Relaxed structures from a DFT study of the reaction O-H* + V(NMe2)4 → O-V(NMe2)3* + HNMe2 (first ligand exchange) on hydroxylated monoclinic HfO2(-111), with 2.3 terminal OH and 2.3 bridging OH per nm²

They can include metastable forms and reference structures, such as a clean host or a free molecule. Learned potentials proposed many of the starting structures, and made any amorphous part.

A slab (C8H36Hf36N4O78V, net moment 1 μB), relaxed in r2SCAN+rVV10 with the first 45 atoms held:
163
Lattice="11.8704 0 0 -4.9449 11.0328 0 0 0 30" pbc="T T F"
H 5.751 0.775 6.004
H 0.148 4.439 6
H 6.411 8.122 6.001
O 6.536 0.742 6.556
O 0.933 4.409 6.553
O 7.196 8.091 6.554
H 7.313 2.317 6.789
H 1.708 5.995 6.787
H -3.897 9.674 6.787
O 7.827 3.063 7.194
O 2.221 6.74 7.193
O -3.384 10.418 7.194
O 10.59 0.437 7.717
O 4.985 4.115 7.717
O -0.62 7.793 7.717
O 4.18 0.523 7.891
O -1.425 4.201 7.891
O 4.84 7.878 7.891
O 1.743 1.992 8.309
Hf 9.5 2.307 8.263
O 8.008 5.67 8.308
Hf 3.895 5.984 8.263
O 2.403 9.348 8.307
Hf -1.71 9.662 8.263
Hf 6.26 0.164 8.485
O 8.253 0.694 8.528
Hf 3.756 2.563 8.468
Hf 0.655 3.841 8.484
O 2.648 4.372 8.528
Hf -1.849 6.241 8.467
Hf 6.92 7.519 8.484
O -2.957 8.05 8.527
Hf 4.416 9.918 8.467
Hf 0.508 0.409 8.787
Hf 6.774 4.087 8.787
Hf 1.168 7.764 8.787
O 5.817 2.115 9.188
O 0.213 5.793 9.187
O 6.478 9.47 9.187
O -0.555 2.245 9.378
O 5.71 5.923 9.378
O 0.105 9.6 9.378
O 8.502 3.201 9.729
O 2.897 6.879 9.728
O -2.708 10.556 9.728
O 3.699 2.76 10.432
O -1.908 6.444 10.432
O 4.361 10.121 10.435
O 6.612 0.149 10.795
O 1.007 3.824 10.784
O 7.275 7.506 10.788
O 0.205 0.296 10.939
O 6.47 3.974 10.937
O 0.865 7.663 10.946
Hf 5.495 1.971 11.29
Hf -0.115 5.659 11.292
Hf 6.154 9.333 11.295
Hf -0.271 2.275 11.535
Hf 5.997 5.954 11.542
O 4.222 0.413 11.615
O -1.382 4.089 11.613
O 4.888 7.77 11.614
Hf 0.386 9.642 11.603
O 9.622 1.68 11.672
O 4.02 5.36 11.671
Hf 2.904 7.18 11.746
O -1.585 9.033 11.695
Hf 8.509 3.493 11.751
Hf -2.689 10.844 11.759
Hf 8.36 0.119 11.984
Hf 2.758 3.801 11.97
Hf -2.849 7.466 11.985
O 1.771 1.786 12.348
O 8.033 5.466 12.351
O 2.432 9.157 12.353
O 7.229 1.948 12.518
O 1.63 5.637 12.491
O -3.97 9.307 12.517
O 4.562 3.001 12.838
O -1.062 6.669 12.842
O 5.216 10.361 12.845
O -0.283 2.531 13.566
O 5.981 6.201 13.573
O 0.378 9.924 13.636
O 8.802 3.514 13.916
O 3.21 7.2 13.908
O 2.417 3.682 14.046
O -2.394 10.887 13.966
O -3.189 7.318 14.077
O 3.098 11.02 14.083
Hf 1.465 1.681 14.478
Hf 7.732 5.353 14.508
Hf 2.116 9.044 14.49
O 6.261 8.743 14.744
Hf 7.591 1.917 14.81
Hf 4.506 3.233 14.788
O -0.008 5.066 14.754
Hf 1.987 5.608 14.772
Hf -1.118 6.886 14.808
Hf -3.609 9.267 14.794
Hf 5.161 10.558 14.806
O 5.6 1.393 14.867
O 0.908 7.445 14.949
O 0.249 0.084 15.025
Hf -1.262 3.464 15.024
O 6.521 3.767 15.018
Hf 5.006 7.147 15.03
Hf -0.643 10.849 15.233
O 9.683 1.569 15.41
O 4.055 5.247 15.41
O -1.544 8.888 15.371
O 3.249 1.748 15.498
O -2.354 5.323 15.574
O 3.929 9.017 15.573
O 0.423 2.722 16.094
O 6.675 6.381 16.096
O 1.149 10.024 16.124
H 0.941 3.483 16.467
H 7.206 7.147 16.468
H 1.694 10.776 16.471
O 1.726 5.032 16.727
O 8.012 8.578 16.715
O 7.427 1.287 16.76
H -0.742 6.334 17.124
H 2.052 1.23 17.225
H 8.295 1.236 17.172
H 2.567 4.958 17.187
H 0.227 7.852 17.184
H -3.022 8.402 17.179
H -3.31 10.583 17.606
N -1.215 11.023 17.652
C 2.307 0.375 17.849
H 4.206 2.052 17.772
C -0.359 7.145 17.774
H 5.6 0.984 17.97
C 4.542 1.099 18.2
H 1.897 10.243 18.396
H -2.697 6.11 18.498
H 0.321 6.617 18.455
N -1.448 7.795 18.476
H 2.126 0.684 18.883
H 2.458 8.633 18.859
V -0.957 9.526 18.993
C -2.237 6.815 19.203
C 1.981 9.552 19.229
H 4.416 1.188 19.291
H -3.76 9.255 19.548
H -3.031 7.288 19.774
N 0.687 9.288 19.822
H -1.61 6.232 19.893
H 2.653 9.998 19.975
C -3.427 9.73 20.472
N -1.997 9.969 20.454
H -3.984 10.671 20.575
H 1.262 7.479 20.755
C 0.801 8.446 20.997
H -3.71 9.086 21.317
H -0.181 8.257 21.433
H 2.919 0.739 21.551
C -1.569 10.772 21.58
H -0.486 10.889 21.573
H 1.434 8.924 21.758
H -1.869 10.307 22.529

A slab (C8H36Hf36N4O78V, net moment 1 μB), relaxed in r2SCAN+rVV10 with the first 45 atoms held:
163
Lattice="11.8704 0 0 -4.9449 11.0328 0 0 0 30" pbc="T T F"
H 5.751 0.775 6.004
H 0.148 4.439 6
H 6.411 8.122 6.001
O 6.536 0.742 6.556
O 0.933 4.409 6.553
O 7.196 8.091 6.554
H 7.313 2.317 6.789
H 1.708 5.995 6.787
H -3.897 9.674 6.787
O 7.827 3.063 7.194
O 2.221 6.74 7.193
O -3.384 10.418 7.194
O 10.59 0.437 7.717
O 4.985 4.115 7.717
O -0.62 7.793 7.717
O 4.18 0.523 7.891
O -1.425 4.201 7.891
O 4.84 7.878 7.891
O 1.743 1.992 8.309
Hf 9.5 2.307 8.263
O 8.008 5.67 8.308
Hf 3.895 5.984 8.263
O 2.403 9.348 8.307
Hf -1.71 9.662 8.263
Hf 6.26 0.164 8.485
O 8.253 0.694 8.528
Hf 3.756 2.563 8.468
Hf 0.655 3.841 8.484
O 2.648 4.372 8.528
Hf -1.849 6.241 8.467
Hf 6.92 7.519 8.484
O -2.957 8.05 8.527
Hf 4.416 9.918 8.467
Hf 0.508 0.409 8.787
Hf 6.774 4.087 8.787
Hf 1.168 7.764 8.787
O 5.817 2.115 9.188
O 0.213 5.793 9.187
O 6.478 9.47 9.187
O -0.555 2.245 9.378
O 5.71 5.923 9.378
O 0.105 9.6 9.378
O 8.502 3.201 9.729
O 2.897 6.879 9.728
O -2.708 10.556 9.728
O 3.698 2.766 10.434
O -1.904 6.444 10.434
O 4.358 10.115 10.433
O 6.613 0.147 10.784
O 1.01 3.828 10.789
O 7.271 7.504 10.794
O 0.203 0.296 10.936
O 6.47 3.984 10.946
O 0.866 7.652 10.938
Hf 5.491 1.981 11.294
Hf -0.111 5.655 11.293
Hf 6.153 9.327 11.29
Hf -0.269 2.276 11.54
Hf 0.39 9.631 11.536
O 4.222 0.412 11.613
O -1.378 4.092 11.615
Hf 5.992 5.963 11.603
O 4.884 7.767 11.617
O 9.624 1.681 11.671
Hf 8.508 3.5 11.747
O 4.02 5.356 11.693
O -1.587 9.036 11.673
Hf 2.918 7.17 11.759
Hf -2.701 10.846 11.75
Hf 8.361 0.123 11.975
Hf 2.759 3.788 11.983
Hf -2.851 7.474 11.982
O 1.767 1.787 12.35
O 8.041 5.478 12.349
O 2.43 9.144 12.35
O 7.233 1.959 12.495
O 1.637 5.631 12.513
O -3.983 9.302 12.514
O 4.549 2.995 12.847
O -1.048 6.686 12.841
O 5.218 10.353 12.843
O -0.288 2.52 13.571
O 5.985 6.234 13.636
O 0.381 9.895 13.566
O 8.807 3.52 13.912
O -2.411 10.864 13.916
O 3.215 7.209 13.962
O 8.021 0.007 14.054
O 2.419 3.642 14.072
O -3.167 7.342 14.081
Hf 1.463 1.672 14.503
Hf 7.722 5.365 14.489
Hf 2.124 9.035 14.486
O -0.002 5.062 14.73
O 5.596 1.392 14.767
Hf 7.59 1.931 14.788
Hf 4.487 3.208 14.812
Hf 1.998 5.592 14.776
Hf -1.101 6.88 14.8
Hf -3.619 9.271 14.81
Hf 5.158 10.588 14.794
O 6.258 8.753 14.871
O 0.25 0.089 15.012
Hf -1.258 3.469 15.027
O 6.51 3.767 14.987
O 0.91 7.438 15.02
Hf -0.603 10.817 15.024
Hf 4.969 7.177 15.237
O 9.658 1.57 15.417
O 4.054 5.216 15.39
O -1.517 8.92 15.399
O 3.893 9.101 15.511
O 3.247 1.642 15.562
O -2.33 5.339 15.568
O 0.411 2.703 16.092
O 6.767 6.337 16.107
O 1.08 10.072 16.102
H 0.944 3.467 16.464
H 1.595 10.83 16.479
H 7.294 7.037 16.553
O 7.322 1.378 16.747
O 1.729 4.908 16.699
O -3.747 8.683 16.768
H 8.156 1.31 17.22
H 5.637 3.763 17.209
H 2.563 4.831 17.18
H -2.867 8.65 17.153
H 2.522 6.877 17.319
H 4.14 2.781 17.386
N 4.562 7.434 17.601
H 2.782 8.603 17.627
H 4.78 9.538 17.703
H 6.315 8.637 17.779
C 4.909 3.365 17.921
C 3.118 7.594 17.882
H 7.395 4.241 17.983
H 8.709 5.411 17.975
C 5.271 8.637 18.091
H 5.439 2.644 18.558
C 7.92 4.97 18.598
N 4.287 4.434 18.676
H 2.438 3.433 18.868
V 5.18 6.051 18.939
H 2.876 7.425 18.941
N 7.027 5.995 19.097
H 5.235 8.721 19.187
H 8.475 7.515 19.25
H 8.403 4.438 19.431
C 3.186 3.942 19.489
C 7.752 6.978 19.878
H 2.695 4.764 20.008
H 3.542 3.217 20.234
H 7.076 7.714 20.313
H 3.762 8.29 20.585
N 4.717 6.415 20.707
H 8.311 6.496 20.693
H 5.649 4.611 21.247
C 4.08 7.555 21.321
C 5.163 5.469 21.712
H 3.191 7.25 21.893
H 4.76 8.056 22.027
H 4.319 5.101 22.313
H 5.88 5.935 22.404

A slab (C8H36Hf36N4O78V, net moment 1 μB), relaxed in r2SCAN+rVV10 with the first 45 atoms held:
163
Lattice="11.8704 0 0 -4.9449 11.0328 0 0 0 30" pbc="T T F"
H 5.751 0.775 6.004
H 0.148 4.439 6
H 6.411 8.122 6.001
O 6.536 0.742 6.556
O 0.933 4.409 6.553
O 7.196 8.091 6.554
H 7.313 2.317 6.789
H 1.708 5.995 6.787
H -3.897 9.674 6.787
O 7.827 3.063 7.194
O 2.221 6.74 7.193
O -3.384 10.418 7.194
O 10.59 0.437 7.717
O 4.985 4.115 7.717
O -0.62 7.793 7.717
O 4.18 0.523 7.891
O -1.425 4.201 7.891
O 4.84 7.878 7.891
O 1.743 1.992 8.309
Hf 9.5 2.307 8.263
O 8.008 5.67 8.308
Hf 3.895 5.984 8.263
O 2.403 9.348 8.307
Hf -1.71 9.662 8.263
Hf 6.26 0.164 8.485
O 8.253 0.694 8.528
Hf 3.756 2.563 8.468
Hf 0.655 3.841 8.484
O 2.648 4.372 8.528
Hf -1.849 6.241 8.467
Hf 6.92 7.519 8.484
O -2.957 8.05 8.527
Hf 4.416 9.918 8.467
Hf 0.508 0.409 8.787
Hf 6.774 4.087 8.787
Hf 1.168 7.764 8.787
O 5.817 2.115 9.188
O 0.213 5.793 9.187
O 6.478 9.47 9.187
O -0.555 2.245 9.378
O 5.71 5.923 9.378
O 0.105 9.6 9.378
O 8.502 3.201 9.729
O 2.897 6.879 9.728
O -2.708 10.556 9.728
O 3.698 2.771 10.437
O -1.906 6.441 10.435
O 4.358 10.118 10.433
O 6.611 0.15 10.787
O 1.01 3.824 10.791
O 7.273 7.503 10.785
O 0.206 0.299 10.938
O 6.471 3.979 10.94
O 0.865 7.654 10.937
Hf 5.485 1.982 11.302
Hf -0.11 5.654 11.298
Hf 6.152 9.33 11.294
Hf -0.266 2.276 11.546
Hf 0.392 9.632 11.544
O 4.224 0.412 11.619
O -1.378 4.091 11.622
Hf 5.998 5.955 11.551
O 4.884 7.768 11.619
O 9.624 1.683 11.672
Hf 8.512 3.498 11.75
O 4.024 5.358 11.685
O -1.586 9.037 11.672
Hf 2.907 7.17 11.753
Hf -2.7 10.848 11.752
Hf 8.36 0.12 11.978
Hf 2.759 3.794 11.999
Hf -2.849 7.474 11.984
O 1.771 1.791 12.359
O 8.036 5.473 12.357
O 2.429 9.148 12.352
O 7.236 1.955 12.503
O 1.637 5.628 12.504
O -3.977 9.303 12.506
O -1.051 6.694 12.842
O 5.214 10.364 12.841
O 4.545 2.998 12.86
O -0.286 2.513 13.578
O 5.995 6.231 13.582
O 0.38 9.888 13.576
O 8.81 3.527 13.918
O 3.191 7.211 13.934
O -2.41 10.867 13.919
O 2.413 3.647 14.099
O -3.174 7.336 14.085
O 3.081 11.02 14.069
Hf 1.469 1.672 14.513
Hf 7.737 5.36 14.511
Hf 2.13 9.04 14.503
O -0.017 5.061 14.7
O 5.597 1.389 14.762
Hf 7.59 1.927 14.788
Hf 4.483 3.212 14.838
Hf 1.985 5.598 14.823
Hf -1.107 6.884 14.806
O 6.257 8.746 14.757
Hf -3.621 9.277 14.808
Hf 5.157 10.575 14.802
O 0.246 0.088 15.022
Hf -1.256 3.468 15.03
O 6.515 3.773 14.987
Hf 4.999 7.146 15.046
O 0.901 7.449 15.017
Hf -0.602 10.818 15.038
O 9.66 1.568 15.406
O 4.065 5.237 15.358
O -1.547 8.921 15.418
O 3.252 1.637 15.573
O -2.339 5.341 15.581
O 3.926 9.052 15.554
O 0.415 2.715 16.103
O 6.692 6.385 16.106
O 1.08 10.064 16.104
H 0.927 3.467 16.504
H 7.21 7.142 16.492
H 1.6 10.817 16.491
O 7.327 1.322 16.726
O 1.66 5.021 16.727
O 7.976 8.673 16.744
H 5.405 2.964 17.05
H 2.911 7.371 17.14
H 8.147 1.268 17.226
H -3.081 8.617 17.254
H 2.271 5.199 17.469
H 3.768 3.552 17.578
H 4.587 6.869 17.585
C 4.739 3.174 17.909
C 3.615 7.209 17.972
H 7.384 3.783 18.185
H 4.583 2.19 18.376
H 3.766 8.193 18.436
N 5.397 4.116 18.781
H 1.109 6.898 18.762
N 3.099 6.22 18.896
H 6.811 6.53 18.918
C 6.756 3.711 19.084
H 6.802 2.669 19.432
C 1.878 6.709 19.523
H 6.46 8.142 19.558
C 6.655 7.098 19.837
H 2.119 3.69 19.903
H 7.182 4.353 19.855
V 4.426 5.269 19.879
H 2.046 7.649 20.068
H 1.492 5.971 20.226
H 7.591 7.081 20.413
N 5.562 6.534 20.609
H 2.781 2.383 20.902
C 2.501 3.446 20.899
N 3.619 4.3 21.244
H 5.032 8.357 21.543
H 1.671 3.569 21.61
C 5.258 7.31 21.792
H 4.396 6.889 22.313
H 4.559 2.879 22.499
C 4.23 3.928 22.5
H 6.11 7.319 22.488
H 5.098 4.556 22.701
H 3.521 4.045 23.332

A slab (C8H36Hf36N4O78V, net moment 1 μB), relaxed in r2SCAN+rVV10 with the first 45 atoms held:
163
Lattice="11.8704 0 0 -4.9449 11.0328 0 0 0 30" pbc="T T F"
H 5.751 0.775 6.004
H 0.148 4.439 6
H 6.411 8.122 6.001
O 6.536 0.742 6.556
O 0.933 4.409 6.553
O 7.196 8.091 6.554
H 7.313 2.317 6.789
H 1.708 5.995 6.787
H -3.897 9.674 6.787
O 7.827 3.063 7.194
O 2.221 6.74 7.193
O -3.384 10.418 7.194
O 10.59 0.437 7.717
O 4.985 4.115 7.717
O -0.62 7.793 7.717
O 4.18 0.523 7.891
O -1.425 4.201 7.891
O 4.84 7.878 7.891
O 1.743 1.992 8.309
Hf 9.5 2.307 8.263
O 8.008 5.67 8.308
Hf 3.895 5.984 8.263
O 2.403 9.348 8.307
Hf -1.71 9.662 8.263
Hf 6.26 0.164 8.485
O 8.253 0.694 8.528
Hf 3.756 2.563 8.468
Hf 0.655 3.841 8.484
O 2.648 4.372 8.528
Hf -1.849 6.241 8.467
Hf 6.92 7.519 8.484
O -2.957 8.05 8.527
Hf 4.416 9.918 8.467
Hf 0.508 0.409 8.787
Hf 6.774 4.087 8.787
Hf 1.168 7.764 8.787
O 5.817 2.116 9.188
O 0.213 5.793 9.187
O 6.478 9.47 9.187
O -0.556 2.245 9.378
O 5.71 5.923 9.378
O 0.104 9.6 9.378
O 8.502 3.201 9.728
O 2.897 6.879 9.728
O -2.708 10.556 9.728
O 3.697 2.766 10.434
O -1.904 6.444 10.434
O 4.358 10.115 10.433
O 6.612 0.147 10.784
O 1.01 3.827 10.789
O 7.271 7.504 10.794
O 0.203 0.296 10.936
O 6.47 3.984 10.946
O 0.866 7.652 10.938
Hf 5.491 1.981 11.294
Hf -0.112 5.655 11.293
Hf 6.153 9.327 11.29
Hf -0.269 2.275 11.541
Hf 0.39 9.631 11.536
O 4.222 0.413 11.613
O -1.378 4.091 11.616
Hf 5.992 5.963 11.603
O 4.884 7.767 11.617
O 9.624 1.681 11.67
Hf 8.508 3.5 11.746
O 4.021 5.356 11.693
O -1.588 9.036 11.673
Hf 2.918 7.17 11.758
Hf -2.701 10.846 11.75
Hf 8.361 0.122 11.974
Hf 2.759 3.788 11.983
Hf -2.852 7.474 11.982
O 8.041 5.478 12.349
O 1.767 1.787 12.351
O 2.431 9.144 12.35
O 7.233 1.958 12.495
O 1.637 5.631 12.511
O -3.983 9.302 12.515
O 4.548 2.995 12.847
O -1.049 6.686 12.839
O 5.218 10.353 12.843
O -0.289 2.517 13.572
O 5.987 6.234 13.636
O 0.382 9.898 13.565
O 8.808 3.52 13.913
O -2.412 10.864 13.916
O 3.214 7.209 13.963
O 8.021 0.007 14.054
O 2.418 3.641 14.073
O -3.167 7.342 14.081
Hf 1.462 1.671 14.504
Hf 7.723 5.364 14.489
Hf 2.123 9.036 14.486
O -0.003 5.061 14.725
O 5.596 1.392 14.768
Hf 7.59 1.931 14.787
Hf 4.487 3.209 14.813
Hf 1.997 5.591 14.775
Hf -1.102 6.879 14.799
Hf -3.619 9.27 14.81
Hf 5.158 10.588 14.795
O 6.258 8.753 14.872
O 0.25 0.089 15.015
Hf -1.258 3.469 15.027
O 6.51 3.766 14.986
O 0.907 7.439 15.014
Hf -0.603 10.818 15.024
Hf 4.969 7.178 15.235
O 9.658 1.57 15.418
O 4.054 5.215 15.389
O -1.517 8.92 15.398
O 3.892 9.103 15.513
O 3.246 1.641 15.563
O -2.329 5.338 15.569
O 0.412 2.706 16.094
O 6.768 6.334 16.109
O 1.078 10.07 16.103
H 0.943 3.47 16.465
H 7.297 7.038 16.548
H 1.595 10.828 16.479
O 7.324 1.376 16.747
O 1.722 4.925 16.701
O -3.742 8.676 16.767
H 2.519 7.048 17.111
H -2.859 8.64 17.147
H 8.162 1.309 17.215
H 5.662 3.758 17.208
H 2.552 4.865 17.191
H 4.181 2.752 17.375
N 4.569 7.434 17.583
H 4.813 9.535 17.681
C 3.119 7.587 17.843
H 2.822 8.638 17.811
H 6.332 8.614 17.791
C 4.934 3.352 17.915
H 7.41 4.26 17.999
H 8.695 5.462 17.992
C 5.283 8.63 18.086
H 5.47 2.642 18.56
C 7.92 4.999 18.615
N 4.285 4.412 18.659
H 2.454 3.377 18.827
H 2.816 7.178 18.817
V 5.16 6.04 18.922
N 7.003 5.996 19.128
H 5.229 8.721 19.179
H 8.404 7.56 19.301
H 8.42 4.473 19.443
C 3.182 3.903 19.458
C 7.706 6.985 19.923
H 2.667 4.716 19.967
H 3.54 3.187 20.211
H 7.011 7.686 20.384
H 3.619 8.256 20.46
N 4.65 6.43 20.669
H 8.289 6.5 20.719
C 3.962 7.569 21.23
H 5.605 4.662 21.281
C 5.088 5.521 21.711
H 3.083 7.25 21.809
H 4.615 8.128 21.918
H 4.235 5.15 22.296
H 5.774 6.02 22.41

A slab (C6H29Hf36N3O78V, net moment 1 μB), relaxed in r2SCAN+rVV10 with the first 45 atoms held:
153
Lattice="11.8704 0 0 -4.9449 11.0328 0 0 0 30" pbc="T T F"
H 5.751 0.775 6.004
H 0.148 4.439 6
H 6.411 8.122 6.001
O 6.536 0.742 6.556
O 0.933 4.409 6.553
O 7.196 8.091 6.554
H 7.313 2.317 6.789
H 1.708 5.995 6.787
H -3.897 9.674 6.787
O 7.827 3.063 7.194
O 2.221 6.74 7.193
O -3.384 10.418 7.194
O 10.59 0.437 7.717
O 4.985 4.115 7.717
O -0.62 7.793 7.717
O 4.18 0.523 7.891
O -1.425 4.201 7.891
O 4.84 7.878 7.891
O 1.743 1.992 8.309
Hf 9.5 2.307 8.263
O 8.008 5.67 8.308
Hf 3.895 5.984 8.263
O 2.403 9.348 8.307
Hf -1.71 9.662 8.263
Hf 6.26 0.164 8.485
O 8.253 0.694 8.528
Hf 3.756 2.563 8.468
Hf 0.655 3.841 8.484
O 2.648 4.372 8.528
Hf -1.849 6.241 8.467
Hf 6.92 7.519 8.484
O -2.957 8.05 8.527
Hf 4.416 9.918 8.467
Hf 0.508 0.409 8.787
Hf 6.774 4.087 8.787
Hf 1.168 7.764 8.787
O 5.817 2.115 9.188
O 0.213 5.793 9.187
O 6.478 9.47 9.187
O -0.555 2.245 9.378
O 5.71 5.923 9.378
O 0.105 9.6 9.378
O 8.502 3.201 9.729
O 2.897 6.879 9.728
O -2.708 10.556 9.728
O 3.697 2.76 10.43
O -1.908 6.451 10.439
O 4.364 10.12 10.434
O 6.61 0.146 10.79
O 1.006 3.828 10.788
O 7.285 7.507 10.801
O 0.207 0.293 10.941
O 6.471 3.979 10.936
O 0.865 7.662 10.948
Hf 5.493 1.973 11.288
Hf -0.128 5.669 11.317
Hf 6.159 9.329 11.292
Hf -0.268 2.277 11.533
Hf 6 5.962 11.538
O 4.222 0.415 11.619
O -1.386 4.084 11.605
O 4.885 7.772 11.605
Hf 0.386 9.639 11.599
O 9.626 1.674 11.671
Hf 8.511 3.487 11.747
O 4.02 5.366 11.669
Hf 2.902 7.18 11.745
O -1.585 9.034 11.699
Hf -2.688 10.847 11.752
Hf 8.359 0.116 11.978
Hf 2.755 3.806 11.963
Hf -2.817 7.452 12.019
O 1.773 1.789 12.346
O 8.033 5.464 12.358
O 2.431 9.159 12.353
O 7.225 1.943 12.503
O 1.629 5.638 12.505
O -3.966 9.306 12.527
O 4.559 3.013 12.829
O 5.213 10.347 12.849
O -1.064 6.642 12.882
O -0.277 2.543 13.563
O 5.985 6.232 13.57
O 0.365 9.903 13.629
O 8.797 3.485 13.895
O 3.209 7.205 13.904
O 2.422 3.686 14.044
O -2.39 10.899 13.965
O -3.173 7.326 14.127
O 3.097 11.028 14.079
Hf 1.47 1.699 14.483
Hf 7.733 5.345 14.485
Hf 2.103 9.046 14.488
O 5.595 1.421 14.807
Hf 7.59 1.926 14.799
Hf 4.503 3.253 14.778
O -0.001 5.055 14.813
Hf 1.985 5.609 14.777
O 6.265 8.756 14.784
Hf -3.629 9.296 14.754
Hf 5.146 10.567 14.806
O 0.239 0.102 14.996
Hf -1.269 3.444 15.03
O 6.514 3.783 15.001
Hf -1.115 6.845 14.951
Hf 4.995 7.156 15.026
O 0.92 7.439 14.996
Hf -0.632 10.908 15.199
O 9.67 1.563 15.424
O 4.065 5.267 15.407
O -1.524 8.921 15.412
O 3.257 1.769 15.52
O 9.489 5.249 15.536
O 3.923 9.019 15.565
O 0.419 2.695 16.097
O 6.684 6.386 16.108
O 1.169 10.09 16.084
H 0.948 3.449 16.473
H 7.215 7.115 16.491
H 1.692 10.833 16.484
O 1.775 4.939 16.718
O -3.684 8.74 16.726
O 7.353 1.362 16.755
H 1.544 0.343 17.2
H 8.187 1.319 17.232
H 2.624 4.855 17.162
N -1.058 7.074 17.332
H 0.591 8.409 17.354
V -2.058 8.794 17.467
N -1.381 10.711 17.46
H 0.989 6.728 17.704
H 2.655 1.563 17.824
C 2.399 0.502 17.859
H 9.287 5.721 17.885
C 0.243 7.511 17.867
H -0.935 5.068 17.972
C -1.554 5.959 18.145
H 5.084 0.992 18.152
C 4.646 0.017 18.402
H 0.504 10.318 18.369
H 7.233 8.425 18.757
H 2.088 0.242 18.877
H 0.18 7.69 18.948
H -1.5 6.205 19.211
N -2.617 8.674 19.254
H 4.257 0.078 19.424
C 7.87 8.444 19.637
H 7.771 7.491 20.175
H -0.754 8.973 20.201
H 7.52 9.234 20.316
C -1.796 8.77 20.443
H -1.837 7.843 21.033
H -2.154 9.578 21.097

A slab (C6H29Hf36N3O78V, net moment 1 μB), relaxed in r2SCAN+rVV10 with the first 45 atoms held:
153
Lattice="11.8704 0 0 -4.9449 11.0328 0 0 0 30" pbc="T T F"
H 5.751 0.775 6.004
H 0.148 4.439 6
H 6.411 8.122 6.001
O 6.536 0.742 6.556
O 0.933 4.409 6.553
O 7.196 8.091 6.554
H 7.313 2.317 6.789
H 1.708 5.995 6.787
H -3.897 9.674 6.787
O 7.827 3.063 7.194
O 2.221 6.74 7.193
O -3.384 10.418 7.194
O 10.59 0.437 7.717
O 4.985 4.115 7.717
O -0.62 7.793 7.717
O 4.18 0.523 7.891
O -1.425 4.201 7.891
O 4.84 7.878 7.891
O 1.743 1.992 8.309
Hf 9.5 2.307 8.263
O 8.008 5.67 8.308
Hf 3.895 5.984 8.263
O 2.403 9.348 8.307
Hf -1.71 9.662 8.263
Hf 6.26 0.164 8.485
O 8.253 0.694 8.528
Hf 3.756 2.563 8.468
Hf 0.655 3.841 8.484
O 2.648 4.372 8.528
Hf -1.849 6.241 8.467
Hf 6.92 7.519 8.484
O -2.957 8.05 8.527
Hf 4.416 9.918 8.467
Hf 0.508 0.409 8.787
Hf 6.774 4.087 8.787
Hf 1.168 7.764 8.787
O 5.817 2.115 9.188
O 0.213 5.793 9.187
O 6.478 9.47 9.187
O -0.555 2.245 9.378
O 5.71 5.923 9.378
O 0.105 9.6 9.378
O 8.502 3.201 9.729
O 2.897 6.879 9.728
O -2.708 10.556 9.728
O 3.698 2.759 10.429
O -1.907 6.454 10.438
O 4.364 10.125 10.435
O 6.612 0.144 10.792
O 1.006 3.827 10.786
O 7.285 7.509 10.8
O 0.206 0.293 10.942
O 6.471 3.979 10.936
O 0.865 7.663 10.948
Hf 5.497 1.971 11.286
Hf -0.129 5.668 11.317
Hf 6.157 9.33 11.293
Hf -0.269 2.278 11.533
Hf 6.001 5.963 11.538
O 4.223 0.413 11.618
O -1.388 4.084 11.598
O 4.884 7.772 11.602
Hf 0.387 9.639 11.601
O 9.626 1.675 11.678
Hf 8.51 3.488 11.748
O 4.021 5.363 11.67
Hf 2.903 7.178 11.744
O -1.584 9.035 11.702
Hf -2.687 10.847 11.752
Hf 8.359 0.118 11.986
Hf 2.754 3.805 11.96
Hf -2.817 7.452 12.018
O 1.774 1.788 12.344
O 8.034 5.467 12.355
O 2.431 9.157 12.354
O 7.225 1.944 12.505
O 1.629 5.637 12.502
O -3.966 9.307 12.528
O 4.559 3.006 12.825
O -1.063 6.642 12.882
O 5.206 10.341 12.853
O -0.263 2.565 13.559
O 5.987 6.235 13.569
O 0.37 9.908 13.634
O 8.797 3.499 13.897
O 3.211 7.201 13.901
O 2.425 3.688 14.041
O -2.383 10.9 13.964
O -3.169 7.328 14.126
O 3.083 11.022 14.092
Hf 1.469 1.701 14.481
Hf 7.735 5.348 14.485
Hf 2.112 9.039 14.482
O 5.599 1.426 14.841
Hf 7.614 1.933 14.81
Hf 4.504 3.256 14.769
O 0.001 5.057 14.814
Hf 1.985 5.608 14.777
O 6.272 8.752 14.791
Hf -3.626 9.295 14.754
Hf 5.145 10.565 14.811
O 0.245 0.1 14.989
Hf -1.267 3.443 15.034
O 6.511 3.787 14.992
Hf -1.113 6.845 14.95
Hf 4.998 7.155 15.029
O 0.922 7.441 14.997
Hf -0.632 10.912 15.194
O 9.69 1.546 15.351
O 4.066 5.265 15.409
O -1.518 8.925 15.417
O 3.256 1.773 15.519
O 9.493 5.253 15.536
O 3.922 9.008 15.564
O 0.42 2.694 16.096
O 6.684 6.381 16.112
O 1.185 10.091 16.095
H 0.948 3.448 16.474
H 7.216 7.108 16.495
H 1.745 10.788 16.494
O 1.775 4.943 16.719
O -3.676 8.725 16.725
O 7.485 1.564 16.8
H 1.526 0.306 17.18
H 2.625 4.862 17.161
H 6.687 1.842 17.255
N -1.054 7.071 17.332
H 0.568 8.442 17.368
V -2.053 8.787 17.468
N -1.386 10.718 17.462
H 1.005 6.765 17.683
C 2.371 0.485 17.845
H 2.604 1.552 17.806
H 9.308 5.7 17.883
C 0.241 7.527 17.867
H -0.907 5.067 17.971
C -1.537 5.95 18.144
H 4.917 1.091 18.261
H 0.538 10.444 18.33
C 4.607 0.048 18.424
H 7.226 8.479 18.749
H 2.054 0.225 18.861
H 0.183 7.683 18.951
H -1.486 6.195 19.21
N -2.619 8.671 19.254
H -0.715 11.028 19.451
C 7.861 8.478 19.631
H 7.735 7.526 20.167
H -0.754 8.917 20.216
H 7.53 9.275 20.311
C -1.802 8.737 20.449
H -1.868 7.806 21.03
H -2.146 9.547 21.109
